GGA-PBEsol gives YVCoCu (No. 38) (on the lattice of YVCoAu) (remark: doubtful) a DOS within ~0.2 eV of E_F of 0.662 states/eV per atom. GGA-PBEsol gives In₂NSb (No. 160) (-0.75% uniaxial strain along [11-20]) a DOS within ~0.2 eV of E_F of 0.361 states/eV per atom, an E_strained − E_unstrained of 0.103 meV/atom and a uniaxial stress (tension positive) of -0.207 GPa. GGA-PBE predicts that silver telluride (Ag₂Te) (No. 216) (remark: doubtful: the average over energy may be far from the value at the Fermi level itself, and can even change the other way) has a DOS within ~0.2 eV of E_F of 0.112 states/eV per atom. DFT-LDA predicts that PbNbO₃ (No. 221) (on the lattice of BaNbO3) has a DOS within ~0.2 eV of E_F of 0.396 states/eV per atom. GGA-PBE gives TaNb3C4 (Cmmm) (on the lattice of TaNb3N4) a DOS within ~0.2 eV of E_F of 0.331 states/eV per atom. rev-vdW-DF2 predicts that Ga₄N₃Sb (No. 156) has a DOS within ~0.2 eV of E_F of 0.134 states/eV per atom. GGA-PBEsol predicts that rock-salt GeC (Fm-3m) has a DOS within ~0.2 eV of E_F of 0.423 states/eV per atom and a mean Fermi speed of 6.998 10⁵ m/s. DFT-LDA gives TiNbVN₃ (No. 44) (+3% biaxial strain in the (100) plane) a DOS within ~0.2 eV of E_F of 0.568 states/eV per atom and a half-trace of the in-plane stress tensor (compression negative) of 17.79 GPa. GGA-PBEsol gives EuGe2-type calcium disilicide (-0.75% biaxial strain in the (11-20) plane) a DOS within ~0.2 eV of E_F of 0.203 states/eV per atom, a mean Fermi speed of 6.488 10⁵ m/s, an E_strained − E_unstrained of 1.020 meV/atom and a half-trace of the in-plane stress tensor (compression negative) of -0.933 GPa. GGA-PBE predicts that Fe₂Co₂N (No. 123) (-3.6% biaxial strain in the (001) plane, other dimensions held) has a DOS within ~0.2 eV of E_F of 0.991 states/eV per atom, a spin polarisation in the vicinity of the Fermi level of -24.19 %, a maximum spin magnetic moment on a single atom of 2.065 μ_B, an E_strained − E_unstrained of 45.82 meV/atom and a half-trace of the in-plane stress tensor (compression negative) of -20.49 GPa. WC predicts that Mn₂SnS₄ (No. 65) (-1.2% biaxial strain in the (001) plane) (remark: doubtful) has a DOS within ~0.2 eV of E_F of 0.099 states/eV per atom. DFT-LDA predicts that InFeO3 (R-3c) (on the lattice of InAlO3) has a DOS within ~0.2 eV of E_F of 0.626 states/eV per atom, a spin polarisation in the vicinity of the Fermi level of -44.96 % and a maximum spin magnetic moment on a single atom of 1.655 μ_B. WC predicts that Ta₃NiSi₄ (No. 6) (remark: doubtful: the average over energy may be far from the value at the Fermi level itself, and can even change the other way) has a DOS within ~0.2 eV of E_F of 0.438 states/eV per atom. DFT-LDA gives TaAg₃ (No. 221) (+1.5% uniaxial strain along [111]) a DOS within ~0.2 eV of E_F of 1.898 states/eV per atom. revPBE predicts that MoNiSi (No. 216) (on the lattice of TaNiSi) has a DOS within ~0.2 eV of E_F of 0.744 states/eV per atom, a mean Fermi speed of 1.765 10⁵ m/s, a spin polarisation in the vicinity of the Fermi level of 30.90 % and a maximum spin magnetic moment on a single atom of 1.220 μ_B. r²SCAN predicts that HfZr₂Fe (No. 123) has a DOS within ~0.2 eV of E_F of 0.974 states/eV per atom and a mean Fermi speed of 3.572 10⁵ m/s. GGA-PBEsol gives HfCrN₂ (No. 187) (on the lattice of HfWN2) (remark: doubtful) a DOS within ~0.2 eV of E_F of 0.424 states/eV per atom and a mean Fermi speed of 1.508 10⁵ m/s. GGA-PBEsol gives Si₂CGe (No. 156) (-1.2% uniaxial strain along [0001]) a DOS within ~0.2 eV of E_F of 0.254 states/eV per atom, a mean Fermi speed of 5.359 10⁵ m/s, an E_strained − E_unstrained of 1.218 meV/atom and a uniaxial stress (tension positive) of -2.439 GPa. GGA-PBEsol predicts that HfNbSiO₆ (No. 44) has a DOS within ~0.2 eV of E_F of 0.152 states/eV per atom. DFT-LDA gives ordered W₀.₅Mo₀.₅O₃ (No. 123) (remark: doubtful) a DOS within ~0.2 eV of E_F of 0.126 states/eV per atom. GGA-PBE gives GaAlNP (No. 25) (remark: doubtful) a DOS within ~0.2 eV of E_F of 0.036 states/eV per atom. optB88-vdW gives NbAg (No. 65) (on the lattice of MoAg) a DOS within ~0.2 eV of E_F of 0.738 states/eV per atom. r²SCAN predicts that AlWMo₂ (No. 10) (+0.8% biaxial strain in the (100) plane) has a DOS within ~0.2 eV of E_F of 0.632 states/eV per atom, a mean Fermi speed of 4.380 10⁵ m/s, an E_strained − E_unstrained of 2.592 meV/atom and a half-trace of the in-plane stress tensor (compression negative) of 3.580 GPa. GGA-PBE gives K₂AuAlI₆ (No. 123) a DOS within ~0.2 eV of E_F of 0.088 states/eV per atom. vdW-DF-C09 gives ordered Zr₀.₅Ti₀.₅Br₁.₅Cl₁.₅ (No. 157) a DOS within ~0.2 eV of E_F of 0.495 states/eV per atom, a spin polarisation in the vicinity of the Fermi level of 77.46 % and a maximum spin magnetic moment on a single atom of 0.341 μ_B. rev-vdW-DF2 predicts that NaGaSeTe (No. 160) has a DOS within ~0.2 eV of E_F of 0.835 states/eV per atom and a mean Fermi speed of 3.594 10⁵ m/s. r²SCAN predicts that delafossite AuAlO₂ (No. 166) (remark: doubtful) has a DOS within ~0.2 eV of E_F of 0.035 states/eV per atom. rev-vdW-DF2 gives ReNbTe₄ (No. 156) a DOS within ~0.2 eV of E_F of 0.738 states/eV per atom, a spin polarisation in the vicinity of the Fermi level of 29.85 % and a maximum spin magnetic moment on a single atom of 0.797 μ_B. DFT-LDA gives CrZn₃Tl₂Se₄ (No. 115) (on the lattice of CrCo3Tl2Se4) a DOS within ~0.2 eV of E_F of 0.422 states/eV per atom, a spin polarisation in the vicinity of the Fermi level of -4.00 % and a maximum spin magnetic moment on a single atom of 3.432 μ_B. r²SCAN predicts that cupric oxide (CuO) (No. 186) has a DOS within ~0.2 eV of E_F of 1.103 states/eV per atom and a mean Fermi speed of 2.418 10⁵ m/s. revPBE predicts that Bi (P4/nmm) (at 4.5 GPa) has a DOS within ~0.2 eV of E_F of 0.521 states/eV per atom and a mean Fermi speed of 13.69 10⁵ m/s. PW91 gives LaPt₃B (No. 191) a DOS within ~0.2 eV of E_F of 0.438 states/eV per atom.